r2SCAN+rVV10 run on OH-terminated amorphous SiO₂ (4.1 OH nm⁻²), band of the O-H stretch of hydrogen-bonded OH bonded to Hf and Si (one mode per cell) at the reacting site after the step O-H* + HfCl4 → O-HfCl3* + HCl, cell covering 1.5 square nanometres (remark: not checked against measurements; one small patch, and a learned potential made the glass; the product may have lower forms) finished: infrared band strength per cell for out-of-plane polarisation = 94 km/mol
r2SCAN+rVV10 run on H/Si(110) (H-capped everywhere but the reacting site), band of the bend of H bonded to two Si (one mode per cell) at the reacting site after the step SiH2Cl* → SiH* + HCl(g) (at two bonded surface atoms (Si-SiH2Cl and Si-H)), cell covering 1.3 square nanometres (remark: not checked against measurements; this method's intensities are noisy on Si and Ge, and weak ones by twofold or more; the product may have lower forms) finished: infrared band strength per cell for out-of-plane polarisation = 2.4 km/mol